DFT results

formula; symmetry; case; method; surface energy σ [J m-2]
KLiCu2Cl4; I222; (001) surface, 4.0 Å film; LDA; 0.20